Computed values

Within r²SCAN+rVV10, GaS(0001) [P6₃/mmc] covered by NiSb₂(010) [Pnnm] (remark: this method failed a lab check: work of separation) is found to have a work of interfacial separation of 0.24 J/m^2.

Within r²SCAN+rVV10, Al₂O₃(100) [C2/m] covered by SrZrO₃(010) [Pnma] is found to have a work of interfacial separation of 2.01 J/m^2, a shortest interfacial contact distance of 1.93 Å and an interface dipole barrier of -1.25 eV.

GaP(110) [F4̄3m] covered by Ca₃SiO(100) [Pnma] was studied in r²SCAN+rVV10, where its work of interfacial separation equals 1.31 J/m^2, its shortest interfacial contact distance equals 2.25 Å and its interface dipole barrier equals -2.88 eV.

Within r²SCAN+rVV10, Zr₃GeO₈(001) [I4̄2m] covered by AlF₃(011̄2) [R3̄c] is found to have a work of interfacial separation of 1.39 J/m^2, a shortest interfacial contact distance of 1.90 Å and an interface dipole barrier of 2.95 eV.